Within DFT (r2SCAN), La2Ag5Cd5 in Pmmm is found to have a shear modulus of elasticity of 30 GPa and a modulus of elasticity in tension of 80 GPa.

Mg2CdZnS4 in Pmn21 was studied in DFT (r2SCAN), where its shear modulus of elasticity equals 22 GPa and its modulus of elasticity in tension equals 60 GPa.

FeB-type YCu in Pnma was studied in DFT (r2SCAN), where its shear modulus of elasticity equals 25 GPa and its modulus of elasticity in tension equals 68 GPa.

Within DFT (r2SCAN), orthorhombic Na3AlP2 in No. 72 is found to have a shear modulus of elasticity of 18 GPa and a modulus of elasticity in tension of 45 GPa.

tetragonal Zr2Pd2In in No. 127 was studied in DFT (r2SCAN), where its shear modulus of elasticity equals 53 GPa and its modulus of elasticity in tension equals 140 GPa.

trigonal Ba2MgSn6 in No. 164 was studied in DFT (r2SCAN), where its shear modulus of elasticity equals 19 GPa and its modulus of elasticity in tension equals 49 GPa.

orthorhombic CuMnVO4 in No. 63 was studied in r2SCAN+U, where its shear modulus of elasticity equals 42 GPa and its modulus of elasticity in tension equals 114 GPa.

Within DFT (r2SCAN), orthorhombic HfZnAl in No. 74 is found to have a shear modulus of elasticity of 93 GPa and a modulus of elasticity in tension of 224 GPa.

Within DFT (r2SCAN), monoclinic Cu2ZnGeSe2S2 in No. 5 is found to have a shear modulus of elasticity of 33 GPa and a modulus of elasticity in tension of 87 GPa.

Within DFT (r2SCAN), monoclinic SrPd3As2 in No. 12 is found to have a shear modulus of elasticity of 38 GPa and a modulus of elasticity in tension of 100 GPa.

TiGeO4 in Cmmm was studied in r2SCAN+rVV10, where its shear modulus of elasticity equals 133 GPa and its modulus of elasticity in tension equals 339 GPa.

tetragonal hexalithium disilicate in No. 113 was studied in r2SCAN+rVV10, where its shear modulus of elasticity equals 62 GPa and its modulus of elasticity in tension equals 151 GPa.

trigonal Mn2GeO6 in No. 162 was studied in DFT (r2SCAN), where its shear modulus of elasticity equals 150 GPa and its modulus of elasticity in tension equals 377 GPa.

monoclinic BiInSe3 in No. 11 was studied in r2SCAN+rVV10, where its shear modulus of elasticity equals 20 GPa and its modulus of elasticity in tension equals 52 GPa.

Within r2SCAN+rVV10, Ba4Sn9Bi3 in R3m is found to have a shear modulus of elasticity of 16 GPa and a modulus of elasticity in tension of 43 GPa.

Within DFT (r2SCAN), BaPdPtSb2 in I4/mmm is found to have a shear modulus of elasticity of 34 GPa and a modulus of elasticity in tension of 90 GPa.

Within DFT (r2SCAN), rhombohedral Ti3VC4 in No. 166 is found to have a shear modulus of elasticity of 208 GPa and a modulus of elasticity in tension of 499 GPa.

Within DFT (r2SCAN), orthorhombic HfFe6Ga6 in No. 71 is found to have a shear modulus of elasticity of 77 GPa and a modulus of elasticity in tension of 195 GPa.

Within DFT (r2SCAN), beta-Nb2C in P-31m is found to have a shear modulus of elasticity of 126 GPa and a modulus of elasticity in tension of 323 GPa.

tetragonal ThMn2Si2 in No. 139 was studied in DFT (r2SCAN), where its shear modulus of elasticity equals 78 GPa and its modulus of elasticity in tension equals 189 GPa.

Ti4NbC4 in I4/m was studied in DFT (r2SCAN), where its shear modulus of elasticity equals 159 GPa and its modulus of elasticity in tension equals 385 GPa.

Within DFT (r2SCAN), trigonal Sc3PtZn2 in No. 164 is found to have a shear modulus of elasticity of 47 GPa and a modulus of elasticity in tension of 122 GPa.

Within DFT (r2SCAN), FeIr7 in Fm-3m is found to have a shear modulus of elasticity of 210 GPa and a modulus of elasticity in tension of 525 GPa.

Within r2SCAN+rVV10, tetragonal Hf2SnSb3 in No. 115 is found to have a shear modulus of elasticity of 48 GPa and a modulus of elasticity in tension of 123 GPa.